First-principles data

Calculations on an O atom (neighbours Ga at 1.81 Å (which has 3 O), Ga at 1.86 Å (4 O), Zn at 2.13 Å (4 O); 3.41 Å from the defect) at an O vacancy (charge +1; the missing O was bonded to 2 Ga and 1 Zn; nearest metals Ga at 1.8 Å, Ga at 1.8 Å, Zn at 2.1 Å, Zn at 2.9 Å and Zn at 3.6 Å) in amorphous InGaZnO4 with a low mass density of 5.24 g cm⁻³ with LAK on r2SCAN geometries (remark: not checked against measurements; a learned potential made the glass; the structure isn't a minimum in HSE06; this form is never the stable one in HSE06) yield a ¹⁷O a_iso of -35.8 MHz, a principal value of A(¹⁷O) with the smallest magnitude of -23.5 MHz, a principal value of A(¹⁷O) with the second-largest magnitude of -24.0 MHz and a largest-magnitude ¹⁷O A-tensor principal component of -59.8 MHz.